Calculated properties

Within r²SCAN on r²SCAN+rVV10 geometries, a free-standing (001) film of 7 cation layers cut from brookite (Pbca) TiO2 (indexed on a 9.2 × 5.4 × 5.1 Å cell, bare) (remark: not checked against measurements; these methods wrongly put other TiO2 phases below rutile) is found to have a total energy minus that of the bulk rutile (P42/mnm) phase of 226.0 meV per cation and an energy of the parent bulk crystal relative to bulk rutile (P42/mnm) of -28.7 meV per cation.